Computed values

- Ga2ScAlO6 (space group P4/mmm): PBEsol ΔHf -1.57 eV/atom